Fe in place of Al at the 180° domain wall on (10-10) in wurtzite AlN, the zigzag inversion boundary IDB*, charge 0, one defect per 93 Å² of wall, wall moving held flat
functional: r2SCAN+rVV10
remark: not checked against measurements
Ea for the wall step through the defect, easier direction: 3.025 eV
activation energy for the domain wall to step through the defect (harder direction): 3.108 eV
overall energy barrier for the domain wall to pass the defect, easier direction: 3.168 eV
overall energy barrier for the domain wall to pass the defect, harder direction: 3.185 eV
activation energy for motion of an equal area of pristine domain wall: 3.109 eV

Si in place of Al at the 180° domain wall on (10-10) in wurtzite AlN, the zigzag inversion boundary IDB*, charge +1, one defect per 185 Å² of wall, wall moving held flat
functional: PBEsol on r2SCAN+rVV10 geometries
remark: not checked against measurements; uncorrected for its images' field, which can attract the wall
Ea for the wall step through the defect, easier direction: 5.648 eV
activation energy for the domain wall to step through the defect (harder direction): 5.785 eV
overall energy barrier for the domain wall to pass the defect, easier direction: 5.691 eV
overall energy barrier for the domain wall to pass the defect, harder direction: 5.785 eV